Simulation summary

compound; symmetry; system; functional; result
orthorhombic LaGaO3; Pnma; -; HSE06; formation energy from the elements -2.80 eV per atom
RbZr3CoP2S2; No. 166; -; r²SCAN; "specific surface energy of the easiest face in its most favourable termination 0.48 J m-2; work function ϕ of the energetically favoured termination of the easiest-to-form crystal face 1.99 eV"
Sc6PtCu26Al3; No. 115; (110) surface; r²SCAN; surface energy σ 1.79 J m-2
Pd4Pt4BiS; No. 139; -; r²SCAN; formation energy from the elements -0.11 eV per atom